First-principles data

At the r2SCAN level, O6 Se1 Y2 (space group I4₁/acd) shows an average net Bader charge per Y atom of 2.27 e, an average net Bader charge per Se atom of 2.97 e and an average net Bader charge per O atom of -1.25 e.